DFT results

mullite-type Al5O6(BO3) by HSE -> computed band gap 6.80 eV
NiPdGe in #129 by r²SCAN -> product of λ and the phonons' mean square energy in r2SCAN, with any correction for spin-orbit coupling 35 meV², logarithmic mean energy of the phonons that couple 12.6 meV